Calculated properties

At the TM level, C13H6S12 (P-1) (remark: doubtful: it includes the strain energy of another functional's geometry) shows a formation enthalpy of 0.2 eV per atom.
At the SevenNet-l3i5+D3(BJ) (machine-learned potential) level, Na2BaGeSSe3 (P1, No. 1) shows a formation enthalpy of -1.2 eV per atom.
At the PET-OMat-S (machine-learned potential) level, Bi2ZrTi3P2 (P-3m1, No. 164) (P3m1 order with 4% unlike pairs) (remark: doubtful: a label or description may not fit the structure that was computed) shows a formation enthalpy of -0.8 eV per atom.
According to PET-OMat-S (machine-learned potential), Al2NiCo2Ru3 (P4/mmm, No. 123) has a formation enthalpy of -0.1 eV per atom.
At the TPSS level, CdSn4S4Te (I4/m, No. 87) (remark: doubtful: it includes the strain energy of another functional's geometry) shows a formation enthalpy of -0.4 eV per atom.
At the BEEF-vdW level, Mn3Fe4Co (P2/m) (remark: doubtful: it includes the strain energy of another functional's geometry) shows a formation enthalpy of 0.1 eV per atom.
According to PBEsol, BaCaMn8As4 (P2/m) (remark: doubtful) has a formation enthalpy of -0.4 eV per atom.
According to HSE06, PtEu2 (Fm-3m, No. 225) (remark: doubtful: it includes the strain energy of another functional's geometry) has a formation enthalpy of -0.7 eV per atom.